DFT results

With PBE0-D3(BJ)//ωB97X-D3(BJ), we obtain for the gas-phase dissociative electron attachment e⁻ + Ga(CH2SiMe3)Cl2 → Ga(CH2SiMe3)Cl + Cl⁻ (remark: not checked against measurements) a thermochemical onset at 0 K of 0.79 eV.

With r2SCAN-D4//ωB97X-D3(BJ), we obtain for the gas-phase ion-pair formation e⁻ + HfF2(NH2) → HfF2⁺ + NH2⁻ + e⁻ (remark: not checked against measurements) a thermochemical onset at 0 K of 11.50 eV.

Calculations on the gas-phase ion-pair formation e⁻ + Hf(NMe2)3(OiPr) → Hf(NMe2)2(OiPr)⁺ + NMe2⁻ + e⁻ with ωB97M-V//ωB97X-D3(BJ) (remark: not checked against measurements) yield a thermochemical onset at 0 K of 9.02 eV.

Calculations on the gas-phase dissociative electron attachment e⁻ + styrene → C8H7⁻ (SMILES [CH]=Cc1ccccc1) + H with r2SCAN-D4//ωB97X-D3(BJ) (remark: not checked against measurements) yield a thermochemical onset at 0 K of 3.44 eV.